- arsenic triselenide in C2/m, Ge_Se center, 4i site, CN = 3 (As), mean d = 2.64 Å: r2SCAN+rVV10 distance from the Ge atom to its nearest neighbour, As (charge 0) 2.51 Å, displacement of the Ge atom from the lattice site (charge 0) 0.70 Å, distance from the Ge atom to its nearest neighbour, As (charge -2) 2.53 Å, displacement of the Ge atom from the lattice site (charge -2) 0.19 Å